First-principles data

* Mn₂Ti₇K₂O₁₉ (C2/m, monoclinic): PBE+U ΔHf -2.93 eV/atom
* TiCrCSi (R3m): LDA (remark: doubtful: it includes the strain energy of another functional's geometry) ΔHf -0.47 eV/atom
* Pd₃PtSiGe₃ (Pm, monoclinic): MACE-MPA-0 (machine-learned potential) ΔHf -0.49 eV/atom
* BaGe₂P₂ (I4/mmm, tetragonal): GGA-PBEsol ΔHf -0.35 eV/atom